With DFT-HSE06, we obtain for Sb_{N} in wurtzite aluminum nitride (P63mc, #186) (charge +1, spin 1/2, about C3v symmetry, nucleus: Al with 4 N at 1.88 to 1.89 Å, 4.56 Å from the atom with the most spin, mean of 6 alike) (remark: the isotropic part lacks core polarization) a ²⁷Al principal hyperfine constant Aii (smallest in magnitude) of 0.00 MHz, a ²⁷Al principal hyperfine constant Aii (middle in magnitude) of 0.29 MHz and a principal ²⁷Al hyperfine coupling of largest magnitude of 1.20 MHz.